First-principles data

c-[CH2CH2CH2CH2CH2] adsorbed on NiAl(100) with Al termination by rev-vdW-DF2 (remark: this method missed its lab check on binding energies) => harmonic ΔG_ads at 200 °C, 10 Pa 0.71 eV, harmonic ΔG_ads at 300 °C, 10 Pa 0.94 eV, harmonic ΔG_ads at 400 °C, 10 Pa 1.16 eV
Ni(iPr-amd)2 adsorbed on Al-terminated Ni2Al3(10-11), iPr-amd: N,N'-diisopropylacetamidinate by r²SCAN+rVV10//rev-vdW-DF2 (remark: the same calculation in rev-vdW-DF2 missed its lab check on binding energies; some starts fell apart, so it may be short-lived) => harmonic ΔG_ads at 200 °C, 10 Pa -3.43 eV, harmonic ΔG_ads at 300 °C, 10 Pa -3.05 eV, harmonic ΔG_ads at 400 °C, 10 Pa -2.67 eV
CH3NCH2 adsorbed on Al/Cu-terminated θ-CuAl2(101) by r²SCAN+rVV10//rev-vdW-DF2 (remark: the same calculation in rev-vdW-DF2 missed its lab check on binding energies) => harmonic ΔG_ads at 200 °C, 10 Pa -0.41 eV, harmonic ΔG_ads at 300 °C, 10 Pa -0.13 eV, harmonic ΔG_ads at 400 °C, 10 Pa 0.14 eV